First-principles data

Task: estimate the PBE0-D3(BJ)//ωB97X-D3(BJ) result for the gas-phase dissociative electron attachment e⁻ + ZnMe(OiPr) → Zn(OiPr) + CH3⁻ (remark: not checked against measurements).
Answer: thermochemical reaction threshold ΔE(0 K) 3.18 eV

Task: estimate the transition-state theory on r2SCAN+rVV10 result for the reaction SnCl2(g) → SnCl2* (addition to dangling bonds; the Sn atom bridges the two sites) at two bonded surface atoms (bare Si and bare Si) on otherwise H-covered Si(110) (1.25 nm² cell) (remark: this method missed its lab check on barriers; a barrierless path may exist; a lower path may exist).
Answer: log10(k/s⁻¹) from the adsorbed state at 400 °C 11.0, log10(k/s⁻¹) from the adsorbed state at 600 °C 11.4, log10(k/s⁻¹) from the adsorbed state at 800 °C 11.6 and log10(k/s⁻¹) from the adsorbed state at 1000 °C 11.7

Task: estimate the DFT-LDA result for (Mg, F)-codoped TiO₂ in the α-PbO₂ structure (1 Mg_Ti + 2 F_O in 8 f.u.) (relaxed to zero stress, lowest-energy configuration sampled) (remark: the same calculation in r2SCAN+rVV10 missed its lab check; these methods wrongly put other TiO2 phases below rutile; the α-PbO2-type cell's phonons weren't tested).
Answer: total energy referenced to the rutile polymorph -7.6 meV per formula unit

Q: What does HSE06 ΔSCF on r2SCAN geometries give for an In atom (neighbours O at 2.08, 2.09, 2.12, 2.14, 2.26 and 2.27 Å; nearest metal In at 3.13 Å; 2.58 Å from the defect) at interstitial H (charge +1; as a hydroxyl; nearest metals In at 2.4 Å, In at 2.6 Å, In at 2.8 Å, In at 2.9 Å and In at 3.4 Å) in amorphous InGaZnO_x (In/Ga/Zn molar ratio 3/1/2) (remark: not checked against measurements; a learned potential made the glass; without the cell's charged background, about 0.2 eV higher per unit of positive charge)?
A: The indium 3d core-level binding energy minus its mean value in the film without defects is -0.35 eV.

Task: estimate the B2GP-PLYP-D3(BJ)//ωB97X-D3(BJ) result for the gas-phase dissociative electron attachment e⁻ + BF3(PMe3) → BF2(PMe3) + F⁻ (remark: not checked against measurements).
Answer: thermochemical reaction threshold ΔE(0 K) 3.56 eV

Q: What does r2SCAN+rVV10//rev-vdW-DF2 give for AlF₃_ads → AlF₂_ads + F_ads on aluminum-terminated RuAl(100) (remark: this method puts whole depositions too far uphill)?
A: The ΔE_rxn (species adsorbed separately) is 1.05 eV.

Task: estimate the transition-state theory on rev-vdW-DF2//r2SCAN+rVV10 result for the reaction Hf(NMe2)4 → C8H23HfN4* + H* (by C-H scission; Hf(NMe2)4 = tetrakis(dimethylamido)hafnium) at a full inhibitor layer of aniline (bound by aniline → C6H6N* + H*; 4.5 per nm²) on bare C54-TiSi₂(001) slab (A = 1.57 nm², P = 10 Pa) (remark: not checked against measurements; a higher saddle may lie on the way; assumes that the H is carried off; the inhibitors move aside, over an unknown barrier; the slab has a lower form; with estimated vibrations).
Answer: log10(net TOF / s⁻¹) at 150 °C, without competing reactions -35.5, log10(net TOF / s⁻¹) at 250 °C, without competing reactions -30.1 and log10(net TOF / s⁻¹) at 350 °C, without competing reactions -26.4

Q: What does r2SCAN+rVV10//rev-vdW-DF2 give for the reaction CH3C(CH2)NH2* → CH3C(CH2)NH* + H* on Si-terminated NiSi2(111) (remark: not checked against measurements)?
A: The ΔE_rxn (species adsorbed separately) is -0.39 eV.

Q: What does r2SCAN meta-GGA give for defect complex of an oxygen vacancy and an added fluorine atom near the a-HfO₂/a-InGaZnO₄ heterointerface (6.3 angstroms inside the InGaZnO₄ (amorphous) from interface 1) (remark: one site in one model; shallow levels aren't counted)?
A: The charge state stable throughout the band gap of amorphous InGaZnO₄ is 1 e.

Task: estimate the r2SCAN meta-GGA result for a Zn atom (bonded to 4 O; 2.20 Å from the defect) at an O vacancy (charge 0; the missing O was bonded to 3 In and 1 Zn; nearest metals In at 1.3 Å, In at 2.1 Å, Zn at 2.2 Å, In at 2.9 Å and Ga at 3.0 Å) in am-InGaZnO₄ (remark: not checked against measurements; a learned potential made the glass; with the core hole its sign may differ).
Answer: initial-state Zn 1s binding energy relative to the average for zinc in the defect-free film 0.38 eV and initial-state ΔBE(Zn 1s) vs. the same atom without the defect 0.40 eV

Q: What does HSE06-D3(BJ)//r2SCAN+rVV10 give for the reaction O-HfCl3* + H2O → O-HfCl2(OH)* + HCl (co-reactant's ligand exchange; following O-H* + HfCl4 → O-HfCl3* + HCl; the grafted Hf is bonded to two O and one OH of the surface) on OH-terminated amorphous Ta₂O₅ (4.7 OH/nm²) (1.27 nm² surface cell) (remark: not checked against measurements; one patch of a glass that a learned potential made; other bonds change too)?
A: The reaction energy with both reactants and products at infinite separation is 0.43 eV, the E_rxn with the gaseous product still adsorbed, relative to the separated reactants is -0.08 eV and the E_des of the gaseous product is 0.51 eV.

Q: What does r2SCAN+rVV10 give for substrate-free 1L h-BN with one adsorbed Co atom (remark: the conduction band edge is a weakly bound state; such values missed their lab check)?
A: The donor ionization energy (+/0) is 4.06 eV and the acceptor level (0/-) below Ec is 0.78 eV.

Task: estimate the DD-PBE0 on HSE06 geometries result for interstitial Al in alpha-Al2O3 in R-3c (charge +2, spin 1/2, about C3 symmetry, nucleus: O with 4 Al at 1.77 to 2.11 Å, 1.77 Å from the atom with the most spin, mean of 3 alike) (remark: this charge is never the stable one).
Answer: isotropic ¹⁷O HFCC -15.5 MHz, axial component of the ¹⁷O hyperfine tensor, (A∥ − A_iso)/2 -2.39 MHz, eQV_zz/h at the ¹⁷O nucleus 2.81 MHz and spin-up minus spin-down electron count in the atom's Voronoi cell 0.012 electrons

Q: What does r2SCAN with HSE06 band edges give for a B-for-N substitution (B_N) in β-trisilicon tetranitride (Wyckoff position 2c, coordinated by 3 Si at an average distance of 1.73 Å)?
A: The maximum stable charge state is 2 e and the lowest charge state that is stable is -2 e.

Q: What does r2SCAN on r2SCAN+rVV10 geometries give for a surface Ge atom (bonded to H and 2 Ge, and to N of the adsorbate; level with the adsorbate-free surface's top heavy atom) beside reacted NF3 (split into F2N (on Ge) and F (on Si)) on (100)-oriented Si₀.₅Ge₀.₅ in the 2×1 dimer reconstruction with one chemisorbed H at every dimer atom (θ = 0.82 nm⁻²) (remark: one random arrangement of the alloy; other products may be lower)?
A: The Bader charge on Ge in the ground state is 0.75 e and the final-state partial charge on Ge from Bader analysis, including the charge of the core hole is 0.57 e.

Q: What does r2SCAN meta-GGA give for a free-standing 4.04 nm thick (110) film of W in Im-3m (18 atomic layers, 300 K, current along [1-1-1], by projection on atomic spheres)?
A: The proportion of the total ballistic conductance G_bal in atomic plane 7, counting from the top is 4.9 %, the proportion of the total ballistic conductance G_bal in atomic plane 8, counting from the top is 5.0 % and the proportion of the total ballistic conductance G_bal in atomic plane 9, counting from the top is 5.0 %.

Task: estimate the r2SCAN on HSE06 geometries result for the Si vacancy (V_Si) in low quartz (silicon(IV) oxide) (charge -3, spin 1/2, about C1 symmetry, nucleus: Si with 4 O at 1.57 to 1.66 Å, 3.75 Å from the atom with the most spin) (remark: HSE06, which gave the structure, may spread the hole too far; the isotropic part lacks core polarization).
Answer: ²⁹Si isotropic hyperfine coupling constant -27.1 MHz and anisotropic part b of the silicon-29 hyperfine interaction (where A∥ = a + 2b) -4.79 MHz

Q: What does ωB97M-V/SMD//B3LYP-D4 with 12 explicit outer waters give for the 2-electron reduction of aqueous [Pd(OH)₅(H₂O)]⁻ to [Pd(OH)₃(H₂O)]⁻ with uptake of 2 H⁺ and loss of 2 H₂O (remark: the method's mean absolute error on like measurements is 0.19 V)?
A: The standard reduction potential E° versus the standard hydrogen electrode is 1.50 V.

Q: What does r2SCAN+rVV10 give for Al₀.₆₇Sc₀.₃₃N (wurtzite), Zn content 4.17% and Ti content 4.17% of cation sites (0 GPa, one Al₂₈Sc₁₆Ti₂Zn₂N₄₈ quasirandom supercell, spatially uniform +P to −P switching through P6_3/mmc)?
A: The saddle-point volume per cation site is 22.29 Å³, the saddle-point c/a ratio is 1.299 and the computed band gap (at the transition state) is 1.63 eV.

Task: estimate the rev-vdW-DF2 result for a 5-layer stack of WSe2 in AbA BcB CbC AcA CaC stacking (stacking listed bottom to top, anions in uppercase) (remark: not checked against measurements).
Answer: interplanar spacing across the van der Waals gap between layers 1 and 2 from the bottom 3.185 Å, interplanar spacing across the van der Waals gap between layers 2 and 3 from the bottom 3.177 Å, interplanar spacing across the van der Waals gap between layers 3 and 4 from the bottom 3.187 Å and interplanar spacing across the van der Waals gap between layers 4 and 5 from the bottom 3.178 Å

Q: What does r2SCAN meta-GGA give for a free-standing 0.71 nm thick (111) film of Al3Sc in Pm-3m (3 atomic layers, with 3.5 N atoms/nm² adsorbed in an ordered layer on the top face)?
A: The perpendicular offset Δz of N above the highest-lying atom of the film is 0.70 Å, the smallest N adatom–Al nearest-neighbour separation is 1.82 Å and the smallest N adatom–Sc nearest-neighbour separation is 1.97 Å.

Q: What does r2SCAN meta-GGA give for crystalline Si₃Ge (P-4m2) with 3.8×10²⁰ cm⁻³ of Ga impurities at 3.12% Ge-site occupancy (neutral dopants arranged periodically in an ordered alloy, fixed undoped r2SCAN cell, without spin-orbit interaction) (remark: the same calculation in HSE06 missed its lab check)?
A: The computed dopant-induced band-gap change ΔEg between host-derived band edges is -0.036 eV.

Q: What does rev-vdW-DF2//r2SCAN+rVV10 give for butylphosphonic acid adsorbed on a-MoO₃ surface (4.1 OH nm⁻²) representing the native oxide of molybdenum (1.46 nm² supercell) (remark: not checked against measurements; one patch of a glass that a learned potential made)?
A: The molecular adsorption energy (negative if bound) is -1.67 eV.

Task: estimate the DD-RSH-CAM result for substitutional Bi (Bi_C) in diamond (carbon).
Answer: dNN(Bi–C) at q = +1 1.91 Å, Δr(Bi) from the lattice site, q = +1 0.01 Å, dNN(Bi–C) at q = 0 1.95 Å, Δr(Bi) from the lattice site, q = 0 0.05 Å, dNN(Bi–C) at q = -1 1.97 Å and Δr(Bi) from the lattice site, q = -1 0.12 Å